According to r2SCAN+rVV10, Sm$_{5}$TlSi$_{2}$ in I4/mcm (remark: 4f moments left out; the magnetic order is undecided) has a largest local moment of 0.03 Bohr magnetons, a net magnetization of 0.02 T and a magnitude of the spin polarisation of the Fermi-level density of states of 10 %.

According to r2SCAN meta-GGA, LiBa$_{2}$WO$_{6}$ in Fm$\bar{3}$m has a largest local moment of 0.17 Bohr magnetons, a net magnetization of 0.08 T and an energy of the lowest non-ferromagnetic order relative to the ferromagnetic state of 10 meV per magnetic atom.

According to r2SCAN+U, Ba$_{2}$CaLaFe$_{4}$O$_{10}$ in Pmmm has a largest local moment of 3.75 Bohr magnetons, a net magnetization of 0.00 T and an energy of the lowest non-ferromagnetic order relative to the ferromagnetic state of -191 meV per magnetic atom.

At the optB86b-vdW level, AgCuReCl$_{6}$ in P2$_{1}$ shows a largest local moment of 1.57 Bohr magnetons, a net magnetization of 0.00 T and an energy of the lowest non-ferromagnetic order relative to the ferromagnetic state of -29 meV per magnetic atom.